{"compound": "Mn3Pd5", "space_group": "Cmmm", "system": "dilute Sr solute", "method": "r²SCAN", "remark": "it replaces Mn", "heat of solution at saturation [eV]": 1.73, "change of volume [Å³ per solute atom]": 15.5}
{"compound": "tetragonal SrPd2Sb2", "space_group": "P4/nmm", "system": "single manganese impurity atom", "method": "r²SCAN", "remark": "it replaces Pd", "heat of solution at saturation [eV]": 0.17, "change of volume [Å³ per solute atom]": 3.4, "solute moment [μB]": 4.0}